DFT results

According to hybrid DFT (HSE06), the (11-20) surface of ordered In0.2Al0.8P0.6Sb0.4 (#160) (slab thickness = 8.2 Å) has a calculated direct band gap of 1.872 eV.